We ran r²SCAN ΔSCF on r²SCAN+rVV10 geometries on a surface Ni atom (bonded to H and 5 Si, and to Si of the adsorbate; 0.2 Å above the adsorbate-free surface's top heavy atom) beside reacted SiH3Cl (split into SiH3 (on Ni and Si) and Cl (on Si)) on clean NiSi(010) surface (indexed in Pnma with b as the shortest axis) (coverage 0.89 per nm²) (remark: its lab check passed, but had no case like this; the thin slab distorts; the surface is metastable, as it has a lower form; its calibration, in a metal, may not carry over; other products may be lower) and found that its core-level Ni 2p3/2 binding energy (from the Fermi level, calibrated to one measured line) is 853.18 eV.
When a surface Ni atom (bonded to 6 Al and 4 Ni, and to Ge of the adsorbate; 0.1 Å below the adsorbate-free surface's top heavy atom) beside reacted GeCl4 (split into Cl3Ge (on Al and Ni) and Cl (on Al and Ni)) on pristine NiAl(110) (coverage 1.08 per nm²) is calculated with PBEsol ΔSCF on r²SCAN+rVV10 geometries (remark: its lab check passed, but had no case like this; other products may be lower), the core-level Ni 2p3/2 binding energy (from the Fermi level, calibrated to one measured line) is 853.27 eV and the core-level Ni 2p3/2 binding-energy shift (relative to the substrate's own line) is 0.40 eV.